First-principles data

r²SCAN on r²SCAN+rVV10 geometries gives an F atom (in F3Ge; bonded to Ge, and to Cu of the surface; one of 2 alike) of reacted GeF4 (split into F3Ge (on Cu) and F (on Cu)) on clean (111) surface of copper (coverage 1.14 per nm²) (remark: other products may be lower) a F Bader charge (ground state) of -0.74 e, a Bader charge of F with the core hole (hole charge included) of -0.04 e and a core-hole-induced increase in the adsorbate's Bader electron count (overestimates CT) of 0.47. hybrid DFT (HSE06) gives GaP an isotropic on-site force constant of Ga of 11.3 eV/Å². ωB97X-D3(BJ) gives gaseous Ru(Si(OSiH3)3)(CH3)(chd)(CO)2 (chd: 1,3-cyclohexadiene) a total dipole moment of 4.62 D. rev-vdW-DF2 gives CCHCHCCHC(a) → CCHCHC(a) + CHC(a) on oxygen-precovered rhodium (111) at 6.0 O nm⁻² (1.01 nm² cell) (remark: this method missed its lab check on clean surfaces' barriers) an energy barrier for the surface reaction from the adsorbed initial state of 1.80 eV, a reverse activation energy relative to the separately adsorbed products of 1.00 eV and a ΔΔE_TS (covered − clean, each vs. gas phase) of 1.50 eV. r²SCAN on r²SCAN+rVV10 geometries predicts that a Si atom (bonded to 3 C and Cl) of intact adsorbed SiMe3Cl on bare MgO(100) (coverage 0.71 per nm²) (remark: at best metastable, as a reacted form is lower) has a Si Bader charge (ground state) of 2.81 e, a Bader charge of Si with the core hole (hole charge included) of 1.88 e and a core-hole-induced increase in the adsorbate's Bader electron count (overestimates CT) of 0.09. DD-RSH-CAM + a hydrogenic model with r²SCAN's band mass predicts that Li in an interstitial position in cubic BAs (remark: a lower state may be missing; this method missed its lab check) has a (0/+) CTL above the VBM of 1.75 eV and a (0/+) CTL below the CBM of 0.05 eV. RPBE on r²SCAN geometries predicts that dissolved Ni in TiC (Fm-3m, cubic) (rich limits set by the pure elements or spontaneous vacancies, ignoring other compounds) (remark: the same calculation in r2SCAN missed its lab check) has an equilibrium activation energy Q for diffusion via C vacancies in the Ti-rich limit, measured from its lowest-energy site of 1.92 eV and an activation energy for C-vacancy-mediated diffusion at equilibrium under C-rich conditions, referenced to the most stable site of 2.90 eV. TASK predicts that nitrogen vacancy near the interface of silicon (001) with Si4O5N2 (0.4 Å into the amorphous Si4O5N2 from interface 1, at a site bonded to 3 Si) (remark: one site in one model; one charge is only metastable; the same calculation in HSE06 missed its lab check) has a (0/-1) charge transition level above the Si VBM of 1.24 eV. optB88-vdW//rev-vdW-DF2 predicts that cyclo[C(CH2CH3)CHCH(O)CHCH]* → EtCp* + O* on Ru(10-11) (remark: not checked against measurements) has a ΔE_r (each adsorbed species calculated separately) of -1.11 eV. HSE06 on r²SCAN geometries gives a hydroxyl's H at interstitial H (charge -1; with two electrons trapped on metals) in InGaZnO4 with an amorphous structure (remark: such values missed their lab check, which had only other elements; a learned potential made the glass; some sites may ionize in a larger cell; some sites aren't minima in HSE06; most sites include a lasting rearrangement of the glass; most sites are probably less stable than at charge +1) a mean magnitude of the ²H quadrupolar coupling constant C_Q over the 7 sites whose O is bonded to 1 Ga and 1 Zn of 0.216 MHz, a mean magnitude of the ²H quadrupolar coupling constant C_Q over the 3 sites whose O is bonded to 1 Ga and 2 Zn of 0.259 MHz, a mean magnitude of the ²H quadrupolar coupling constant C_Q over the 5 sites whose O is bonded to 2 In and 1 Zn of 0.247 MHz, a mean magnitude of the ²H quadrupolar coupling constant C_Q over the 11 sites whose O is bonded to 1 In and 1 Ga of 0.241 MHz, a size of the quadrupole coupling C_Q of ²H (mean over the 5 sites where its O is bonded to 1 In, 1 Ga and 1 Zn) of 0.229 MHz and a mean magnitude of the ²H quadrupolar coupling constant C_Q over the 3 sites whose O is bonded to 1 In and 1 Zn of 0.250 MHz. binary-encounter-Bethe (BEB) theory on Hartree-Fock orbitals with an ωB97M-V threshold predicts that gaseous W(vinyl)F5 (name: pentafluoro(vinyl)tungsten) (remark: not checked against measurements; Hartree-Fock's electronic state may differ from DFT's) has a σ_max (total electron-impact ionization) of 11.9 Å² and an electron energy at the peak of the ionisation cross section of 108 eV. RPBE on r²SCAN geometries gives W diffusing by the vacancy mechanism in Mo2C (Pbcn, orthorhombic) (on Mo's site, paired with a vacancy of Mo, axes a < c < b) (remark: not checked against measurements; activation energies built on it missed their lab check) a migration barrier within the (010) plane of 2.68 eV, an upper bound on the migration barrier for three-dimensional diffusion of 3.15 eV and a highest transition-state energy among the impurity hops, referenced to the ground-state impurity–vacancy complex of 2.68 eV. PBE0-D3(BJ)/SMD//B3LYP-D4 predicts that the cleavage of the Sc–O bond by aqueous HF2⁻ in the Sc(OH)2(H2O)-OSc(OH)2(H2O) cluster model of Sc2O3 (3 further explicit waters, etchant at 1 mol/L, a path on which the metal first binds the new group) (remark: this method missed its lab check; includes the metal's uptake of water; the metal may hold too few waters; forms with a further bridge, which can be much lower, were left out) has a free energy of intermediate 3 with respect to the isolated reactants at 25 °C (bond not yet cleaved, metal bearing a new group other than water) of -88.0 kJ/mol, a Gibbs free energy change at 25 °C on going from the separated reactants to transition state 4 (breaking of the Sc-O bond) of -69.3 kJ/mol and a free energy of the product complex with respect to the isolated reactants at 25 °C of -78.0 kJ/mol. DFT (r2SCAN) gives an In atom (bonded to 4 O; to 5 O without the defect; 2.25 Å from the defect) at an O vacancy holding two H (charge +2; as one H on metal and a hydroxyl; the missing O was bonded to 2 In and 1 Ga; nearest metals Ga at 1.9 Å, In at 2.3 Å, In at 2.3 Å, Ga at 3.6 Å and In at 3.7 Å) in a-InGaO (In:Ga = 1:1) (remark: not checked against measurements; a learned potential made the glass; without the cell's charged background, about 0.2 eV higher per unit of positive charge; with the core hole its sign may differ) an initial-state ΔBE(In 1s) vs. the In mean in the defect-free film of 0.81 eV and an initial-state In 1s core-level binding energy shift relative to the same atom in the defect-free structure of 0.81 eV. r²SCAN+rVV10 predicts that the etch step (*O)2Si(OH)2 + H3PO4(g) → (*O)Si(OH)2(OPO(OH)2) + *OH (H3PO4 breaking the Si-O back bond) on α-quartz SiO2(0001) with a geminal silanol density of 9.7 nm⁻² (1.44 nm² cell) (remark: not checked against measurements) has an adsorption energy ΔE_ads of the unreacted species (more negative = more strongly bound) of -1.04 eV, a ΔE_rxn from isolated reactants to product of 0.01 eV and a reaction energy from separated reactants to product at the most favorable site found of -0.55 eV. r²SCAN+rVV10//rev-vdW-DF2 predicts that the (210) face of Mo3Al (Pm-3n, cubic) (outer planes as cut: Mo/AlMo4/Mo/Al at depths of 0.0/0.6/1.1/1.7 Å) (remark: not checked against measurements) has an electron work function of 4.51 eV. optB88-vdW//rev-vdW-DF2 predicts that CH3NC on Si-terminated MnP-type RhSi(011), axes b < a < c (remark: the same calculation in rev-vdW-DF2 missed its lab check) has a formation energy E_f with respect to gaseous CH4, NH3 and H2 of 2.72 eV. RPBE at r²SCAN's lattice gives Ca on Al's site next to interstitial H in alpha-Al2O3 (R-3c) (charge +2, C1 symmetry, local vibrational mode: the highest of 2, mainly a stretch of O-H) (remark: rough, as the stretch pulls hard on its neighbours) a harmonic wavenumber ν̃ of 3190 cm⁻¹. DFT-PBEsol gives (Al, F) co-substituted perovskite SrHfO3 (1 Al on Hf sites and 1 F on O sites per 8 formula units) (lowest arrangement found, stress-free, space group P1, pseudocubic axes a ≤ b ≤ c) (remark: not checked against measurements) a lattice constant a of 4.037 angstrom, a cell length b of 4.040 angstrom, a lattice parameter c of 4.055 angstrom, a V_cell/Z of 66.12 Å^3, an average cation–anion–cation bond angle between linked octahedra of 158.5 ° and a max. cell-angle deviation from 90° of 0.1 °. TASK on r²SCAN+rVV10 geometries gives 2H-WS2 (P63/mmc) with a substitutional Nb_W density of 5.7×10²⁰ cm⁻³ (3.12% of the W sublattice) (bulk layered crystal, periodic array of neutral dopants, at the undoped r2SCAN+rVV10 lattice, no spin-orbit coupling) (remark: the same calculation in HSE06 missed its lab check) a hole conductivity effective mass of 0.750 m_0 and a ħω_p of 1.03 eV. HSE06 (partly with r²SCAN force constants) + T-matrix and Boltzmann transport gives Ni on Si's site in 3C-SiC (F-43m) (charge +2, no free-carrier scattering, 1e20 defects/cm³) (remark: the same calculation in r2SCAN missed its lab check on dopants that give free carriers; the defect's scattering is probably a little low; may not be converged in the phonon mesh; from a small supercell, whose images affect the defect strongly) a κ_lat at 300 K with the defect modeled as a pure force-constant perturbation of 329 W/(m K). DFT (r2SCAN) predicts that an In atom (bonded to 5 O; 2.14 Å from the defect) at an O vacancy (charge +2; the missing O was bonded to 4 In; nearest metals In at 2.1 Å, In at 2.4 Å, In at 2.6 Å, In at 2.6 Å and Zn at 3.4 Å) in a-InGaZnO (In:Ga:Zn = 10:1:1) (remark: such values missed their lab check, which had only other elements; a learned potential made the glass) has a C_Q (e²qQ/h) of ¹¹⁵In of 192 MHz and an EFG asymmetry parameter η of 0.10. r²SCAN+rVV10 predicts that Ga in place of Al at the 180° domain wall on (21-30) in wurtzite AlN (an IDB* with a kink every 2½ cells, whose step moves those kinks, charge 0, one defect per 82 Å² of wall) (remark: not checked against measurements) has a defect binding energy at the domain wall, where positive values favour binding of 0.002 eV and an unsigned energy difference of the defect between the two domains of 0.000 eV. CCSD(T)//ωB97X-D3(BJ) gives the gas-phase dissociative ionization e⁻ + BMe2(NMe2) → BMe2⁺ + NMe2 + 2 e⁻ (remark: not checked against measurements) a thermodynamic threshold (T = 0 K) of 11.40 eV. ωB97M-V//ωB97X-D3(BJ) predicts that the gas-phase protolysis Ni(CH2CHCH2)Cp + HCOOH → Ni(HCOO)Cp + CH3CHCH2 (remark: this method missed its lab check on activation energies) has an activation enthalpy ΔH‡ at 298 K for the triplet pathway from isolated reactants of 29.8 kJ/mol. r²SCAN ΔSCF gives the vacancy–Mo complex (v_{Se}–Mo_{W}) in 2H-WSe2 (2H polytype, at the measured lattice, charge 0, atom: Se with 1 Mo at 2.49 Å and 2 W at 2.49 Å, 2.5 Å from the defect) (remark: such values missed their lab check, which had only other elements) a Se 3d core-level shift relative to the perfect crystal of -0.12 eV, a Se 3d BE shift due to initial-state effects, relative to the perfect lattice of -0.11 eV and a core-hole screening component of the selenium 3d XPS chemical shift vs. the defect-free crystal of -0.01 eV. a mean-field microkinetic model on rev-vdW-DF2 (worse than guessing on published processes) predicts that thermal ALD of IrSi on Si-terminated IrSi(011) (axes b < a < c) from IrCl(CO)3, then Si2H6 (doses: 10 Pa for 2 s then 100 Pa for 10 s, with 5 s purges) (remark: this model missed its lab check; growth from the precursor alone may be false; the model has no sink for the precursor's carbon, so any that stays limits growth; some by-products' volatility is assumed; no growth of IrSi, with solid SiC favoured; that may be false, as this functional puts deposition too far uphill) has a net Ir GPC at 100 °C of 0.00 atoms/nm², a net Si GPC at 100 °C of 0.00 atoms/nm², a net Ir GPC at 200 °C of 0.077 atoms/nm² and a net Si GPC at 200 °C of 0.13 atoms/nm². DFT (LDA) predicts that a rutile TiO2 supercell (8 formula units) containing 1 oxygen vacancy and 2 Sc substituting for Ti (lowest arrangement found, (001) film at 0% biaxial strain, space group Imm2, the ideal rutile cell's axes a ≤ b, single domain at 0 K and fixed strain) (remark: the same calculation in r2SCAN+rVV10 missed its lab check; undoped rutile TiO2 comes out much too soft) has a directionally averaged static relative permittivity ε_r of 37.6, an out-of-plane static dielectric constant of 39.0, a static dielectric constant ε_0 in the a direction of 37.0, a static relative permittivity along the b axis of 37.0 and a static permittivity parallel to the c axis of 39.0. PBE0-D3(BJ) on r²SCAN+rVV10 geometries predicts that the reaction Si-C + H2 → Si-H + H-C of one molecule with one Si-C bond in amorphous Si-O-C network in which 9% of the atoms are C and none are H (model stoichiometry Si42C10O64) (lowest found in a search over such bonds) (remark: barely checked against measurements; the glass is a bond-switching model; probably about 0.2 eV too low, to judge by coupled cluster on molecules) has a ΔE‡ (relative to the separated gas molecule and glass) of 1.44 eV. HSE06 on r²SCAN geometries predicts that an O atom (bonded to 1 In, 2 Ga and 1 Zn at 1.94 to 2.39 Å) in a-InGaZnO (In:Ga:Zn = 2:1:1) (defect-free, quenched sample 4) (remark: such values missed their lab check; a learned potential made the glass) has a ¹⁷O NMR quadrupolar coupling parameter C_Q of -1.54 MHz. optB88-vdW//rev-vdW-DF2 gives adsorbed MoCl5 + adsorbed Si → adsorbed MoCl4 + adsorbed SiCl on Si-terminated tetragonal MoSi2(112) (remark: the same calculation in rev-vdW-DF2 missed its lab check; the surface itself rearranges; a lower path, on which other bonds change too, may exist; further bonds break past the saddle) an activation energy relative to the separately adsorbed reactants of 0.75 eV. ωB97M-V without VV10//ωB97X-D3(BJ) predicts that gaseous TiCl3(NCO) (name: trichloro(isocyanato)titanium) has a permanent dipole moment of 0.13 D.